Simulation summary

[r²SCAN] Al6Au8Pd in R-3, No. 148: ωp = 5.43 eV, RMS Fermi velocity = 8.03 ×10⁵ m/s, ρλ = 14.5 ×10⁻¹⁶ Ω m², ħω_p,min = 5.37 eV, maximum plasma frequency = 5.53 eV, ρλ along the most favorable axis = 13.8 ×10⁻¹⁶ Ω m²
[r²SCAN] Al2Ga4La3 in C2/m, No. 12: unscreened free-electron (Drude) plasma energy = 3.43 eV, lowest bare plasma energy over all polarisations = 2.87 eV, lowest-energy plasmon = 12.87 eV, solar absorptivity of the opaque material = 51 %, luminous transmittance T_lum for a 10 nm thin film = 29 %, spectral width of the hyperbolic regime = 0.00 eV
[r²SCAN] Pd9MnTe2 in P4/mmm, No. 123: Mn 3d PDOS at EF (states/eV/Mn atom) = 0.15, Pd 4d PDOS at EF (states/eV/Pd atom) = 0.59, Te 5s PDOS at EF (states/eV/Te atom) = 0.059, Te 5p PDOS at EF (states/eV/Te atom) = 0.95
[r²SCAN] Zn4TaZr5 in P4/mmm, No. 123: average Zr Bader charge = 1.07 e, average Ta Bader charge = -0.99 e, average Zn Bader charge = -1.09 e
[r²SCAN] ussingite (Na2AlSi3O9H): band gap pressure coefficient = 72.4 meV/GPa, calculated slope of Eg versus the natural logarithm of volume = -3.87 eV, calculated hydrostatic deformation potential of the lowest direct gap (dE/d ln V) = -3.98 eV, bulk modulus B = 53.4 GPa
[HSE] In2SrSe4 in Fddd, No. 70: calculated band gap = 2.55 eV
[r²SCAN] Ga12Zn3Ag in C2/m, No. 12 (remark: elastically unstable): stiffness matrix element C46 = 0.4 GPa
[r²SCAN] Ni2SmSi2 in I4/mmm, No. 139: ε′(633 nm) = -0.94, imaginary permittivity ε″ at 633 nm = 9.5
[r2SCAN+rVV10] Cs2Ba3Cu2Sb2S10 in C2/m: avg. Bader vol. (Cs) = 33.5 Å^3, avg. Bader vol. (Ba) = 26.2 Å^3, avg. Bader vol. (Cu) = 13.2 Å^3, avg. Bader vol. (Sb) = 24.8 Å^3, avg. Bader vol. (S) = 27.8 Å^3
[r²SCAN] Al2Se4O11 in Pc, No. 7: compression modulus = 74 GPa
[r²SCAN] Ir3NiCa2Sb4 in P-4m2, No. 115, Sb-121 Moessbauer spectrometry: mean IS (vs. InSb) = 2.19 mm/s
[r²SCAN] Ca2MgPd3Sn4 in P-4m2: unscreened free-electron (Drude) plasma energy = 5.19 eV, lowest bare plasma energy over all polarisations = 4.53 eV, lowest-energy plasmon = 12.60 eV, plasmonic figure of merit −ε′/ε″ at 633 nm = 1.2, solar absorptivity of the opaque material = 35 %, luminous transmittance T_lum for a 10 nm thin film = 52 %